Calculated properties

Task: estimate the r²SCAN+rVV10 result for the 8-formula-unit BaTiO₃ perovskite supercell with 7 Zr substituted for Ti (one quasi-random cell, stress-free, space group P1) (remark: not checked against measurements; its symmetry isn't settled).
Answer: average distance from Ba to its bonded neighbors 2.947 Å, min. Ba bond length 2.894 Å, Ba effective coordination number 12.0, max. Ba displacement from ideal site 0.06 Å, average distance from Zr to its bonded neighbors 2.093 Å and min. Zr bond length 2.074 Å

Task: estimate the r²SCAN+rVV10 result for the Ruddlesden-Popper phase Ba₂ZrO₄ ((001) film at 0% biaxial strain, space group I4/mmm) (remark: not checked against measurements; functionals give different space groups).
Answer: average distance from Ba to its bonded neighbors 2.865 Å, min. Ba bond length 2.619 Å, Ba effective coordination number 8.6, max. Ba displacement from ideal site 0.07 Å, average distance from Zr to its bonded neighbors 2.099 Å and min. Zr bond length 2.091 Å

Q: What does r²SCAN+rVV10 give for the 4-formula-unit SrTiO₃ perovskite supercell with 1 Ba substituted for Sr ((110) film at +2% biaxial strain, space group Pm) (remark: not checked against measurements; for one orientation of the dopants)?
A: The average distance from Ba to its bonded neighbors is 2.820 Å, the min. Ba bond length is 2.749 Å, the Ba effective coordination number is 11.8, the max. Ba displacement from ideal site is 0.10 Å, the average distance from Sr to its bonded neighbors is 2.781 Å and the min. Sr bond length is 2.665 Å.

Task: estimate the r²SCAN+rVV10 result for perovskite BaZrO3 ((111) film at +2% biaxial strain, space group R-3c) (remark: not checked against measurements).
Answer: average distance from Ba to its bonded neighbors 2.986 Å, min. Ba bond length 2.956 Å, Ba effective coordination number 11.9, max. Ba displacement from ideal site 0.00 Å, average distance from Zr to its bonded neighbors 2.116 Å and min. Zr bond length 2.116 Å

Q: What does r²SCAN+rVV10 give for ilmenite-type BaTiO3 (stress-free, space group R-3) (remark: not checked against measurements; the ilmenite-type cell's phonons weren't tested)?
A: The average distance from Ba to its bonded neighbors is 2.724 Å, the Ba effective coordination number is 7.2, the average distance from Ti to its bonded neighbors is 1.967 Å and the Ti effective coordination number is 5.7.

Q: What does r²SCAN+rVV10 give for perovskite BaSnO3 ((111) film at 0% biaxial strain, space group Pm-3m) (remark: not checked against measurements)?
A: The average distance from Ba to its bonded neighbors is 2.914 Å, the min. Ba bond length is 2.914 Å, the Ba effective coordination number is 12.0, the max. Ba displacement from ideal site is 0.00 Å, the average distance from Sn to its bonded neighbors is 2.060 Å and the min. Sn bond length is 2.060 Å.

Q: What does r²SCAN+rVV10 give for perovskite BaTiO3 with 2 Al for Ti and 1 O vacancy in 8 formula units (lowest arrangement found, stress-free, space group P4mm) (remark: not checked against measurements)?
A: The average distance from Ba to its bonded neighbors is 2.812 Å, the min. Ba bond length is 2.759 Å, the Ba effective coordination number is 11.4, the max. Ba displacement from ideal site is 0.08 Å, the average distance from Ti to its bonded neighbors is 1.962 Å and the min. Ti bond length is 1.833 Å.

Task: estimate the r²SCAN+rVV10 result for perovskite BaTiO3 with 1 Ti for Ba and 1 Ba vacancy in 8 formula units (lowest arrangement found, stress-free, space group Pm) (remark: not checked against measurements).
Answer: average distance from Ba to its bonded neighbors 2.790 Å, min. Ba bond length 2.607 Å, Ba effective coordination number 10.3, max. Ba displacement from ideal site 0.51 Å, average distance from Ti to its bonded neighbors 1.914 Å and min. Ti bond length 1.754 Å

Task: estimate the r²SCAN+rVV10 result for the 8-formula-unit BaTiO₃ perovskite supercell with 7 Hf substituted for Ti (one quasi-random cell, stress-free, space group Pm-3m) (remark: not checked against measurements).
Answer: average distance from Ba to its bonded neighbors 2.929 Å, min. Ba bond length 2.904 Å, Ba effective coordination number 12.0, max. Ba displacement from ideal site 0.03 Å, average distance from Hf to its bonded neighbors 2.079 Å and min. Hf bond length 2.065 Å

Task: estimate the r²SCAN+rVV10 result for the 8-formula-unit SrHfO₃ perovskite supercell with 6 Ba substituted for Sr (one quasi-random cell, stress-free, space group P2/m) (remark: not checked against measurements; its symmetry isn't settled).
Answer: average distance from Ba to its bonded neighbors 2.920 Å, min. Ba bond length 2.814 Å, Ba effective coordination number 11.5, max. Ba displacement from ideal site 0.02 Å, average distance from Sr to its bonded neighbors 2.869 Å and min. Sr bond length 2.730 Å

Q: What does r²SCAN+rVV10 give for perovskite SrTiO3 with 1 Ba for Sr in 4 formula units ((001) film clamped to the lattice of SrMoO3, space group Pmm2) (remark: not checked against measurements; for one orientation of the dopants)?
A: The average distance from Ba to its bonded neighbors is 2.806 Å, the min. Ba bond length is 2.741 Å, the Ba effective coordination number is 11.9, the max. Ba displacement from ideal site is 0.08 Å, the average distance from Sr to its bonded neighbors is 2.769 Å and the min. Sr bond length is 2.677 Å.

Task: estimate the r²SCAN+rVV10 result for the 4-formula-unit SrTiO₃ perovskite supercell with 3 Ba substituted for Sr (lowest arrangement found, (001) film at +2% biaxial strain, space group Pmm2) (remark: not checked against measurements; for one orientation of the dopants).
Answer: average distance from Ba to its bonded neighbors 2.836 Å, min. Ba bond length 2.755 Å, Ba effective coordination number 11.8, max. Ba displacement from ideal site 0.13 Å, average distance from Sr to its bonded neighbors 2.786 Å and min. Sr bond length 2.641 Å